Computed values

Compound & Symmetry & Theory & Result \\
\hline
C13H6O4S5 & Cm, no. 8 & r2SCAN+rVV10 & elastic constant (C44) 12.6 GPa; elastic constant (C55) 5.1 GPa; elastic constant (C66) 3.7 GPa; elastic constant (C15) -1.2 GPa; elastic constant (C25) -1.9 GPa; elastic constant (C35) 6.9 GPa \\
SrRh2Ga9 & P6/mmm & r2SCAN & elastic constant (C11) 161 GPa; elastic constant (C12) 82.0 GPa; elastic constant (C13) 45.3 GPa; elastic constant (C33) 113 GPa; elastic constant (C44) 48.7 GPa \\
La8Nb7O22 & Ccc2, no. 37 & r2SCAN & elastic constant (C44) 126 GPa; elastic constant (C55) 65.9 GPa; elastic constant (C66) 0.9 GPa \\
Mn2(CO3)3 & P-1, no. 2 & r2SCAN+U & elastic constant (C44) 5.4 GPa; elastic constant (C55) 37.0 GPa; elastic constant (C66) 12.0 GPa; elastic constant (C14) -1.3 GPa; elastic constant (C15) -17.2 GPa; elastic constant (C16) -1.6 GPa \\
Zr3Pd4Cu2 & C2/m, no. 12 & r2SCAN & elastic constant (C11) 214 GPa; elastic constant (C12) 139 GPa; elastic constant (C13) 104 GPa; elastic constant (C22) 188 GPa; elastic constant (C23) 138 GPa; elastic constant (C33) 215 GPa \\
Y5PdAl4 & P4/mmm, no. 123 & r2SCAN & elastic constant (C11) 98.0 GPa; elastic constant (C12) 58.6 GPa; elastic constant (C13) 59.0 GPa; elastic constant (C33) 89.3 GPa; elastic constant (C44) 52.6 GPa; elastic constant (C66) 63.8 GPa \\
Sm2Co(SO4)2(TeO3)2 & P-1 & r2SCAN+U & elastic constant (C44) 36.3 GPa; elastic constant (C55) 34.6 GPa; elastic constant (C66) 22.2 GPa; elastic constant (C14) 9.2 GPa; elastic constant (C15) -16.0 GPa; elastic constant (C16) 18.1 GPa \\
MnPd2Zn & I4/mmm, no. 139 & r2SCAN & elastic constant (C11) 210 GPa; elastic constant (C12) 109 GPa; elastic constant (C13) 132 GPa; elastic constant (C33) 193 GPa; elastic constant (C44) 88.7 GPa; elastic constant (C66) 79.9 GPa \\